With ωB97M-V//ωB97X-D3(BJ), we obtain for gaseous SiMe2(nBu) (name: butyldimethylsilicon) (remark: not checked against measurements) a vertical ionization energy of 6.88 eV, an adiabatic ionization energy of 5.59 eV, a vertical electron affinity of 0.32 eV and an anion vertical detachment energy of 1.53 eV.

Calculations on gaseous Sc(vinyl)Cl2 (name: dichloro(vinyl)scandium) with B2GP-PLYP-D3(BJ)//ωB97X-D3(BJ) (remark: not checked against measurements) yield a vertical ionization energy of 10.24 eV, an adiabatic ionization energy (the cation is rearranged) of 9.05 eV, a vertical electron affinity of 0.77 eV, an adiabatic electron affinity (the anion is rearranged) of 1.18 eV and an anion vertical detachment energy (the anion is rearranged) of 1.57 eV.

With r2SCAN-D4//ωB97X-D3(BJ), we obtain for gaseous FeI2(CO)2 (name: dicarbonyldiiodoiron) (remark: not checked against measurements; a ground state's spin is unsure) a vertical ionization energy of 8.36 eV, an adiabatic ionization energy (the cation is rearranged) of 8.62 eV and an adiabatic electron affinity of 3.24 eV.

Calculations on gaseous (CH2SiCl2)2 (name: 1,1,3,3-tetrachloro-1,3-disilacyclobutane) with r2SCAN-D4//ωB97X-D3(BJ) (remark: this method's mean absolute error is over its lab check's limit) yield a vertical ionization energy of 9.69 eV and an adiabatic electron affinity of 0.76 eV.